{"formula": "Pt₃S₂Se₄", "sg": "P3m1, no. 156", "xc": "PBE+D3(BJ)", "energy of formation [eV per atom]": -0.40}
{"formula": "Cs₂AuInI₆", "sg": "P4/mmm, no. 123", "xc": "DFT (LDA)", "remark": "doubtful: it includes the strain energy of another functional's geometry", "energy of formation [eV per atom]": -1.09}
{"formula": "SnMgSeTe", "sg": "R3m, no. 160", "xc": "DFT (LDA)", "energy of formation [eV per atom]": -0.37}
{"formula": "In₂GaAlP₂As₂", "sg": "Cm, no. 8", "xc": "DFT-PBE", "energy of formation [eV per atom]": -0.32}
{"formula": "Ag2CdSnS4", "sg": "I-42m", "xc": "DFT-PBEsol", "energy of formation [eV per atom]": -0.35, "observed": "Ag2CdSnS4 (phase not stated): formation enthalpy -0.4966 eV/atom (298 K)"}
{"formula": "LaTiAl₂O₆", "sg": "P3̄m1, no. 164", "xc": "MACE-MPA-0 (machine-learned potential)", "energy of formation [eV per atom]": -3.02}
{"formula": "α-Sr₂VO₄", "xc": "WC", "remark": "doubtful: it includes the strain energy of another functional's geometry", "energy of formation [eV per atom]": -3.04}
{"formula": "ScInN2", "sg": "Cmmm", "xc": "PET-OMat-S (machine-learned potential)", "energy of formation [eV per atom]": -0.80}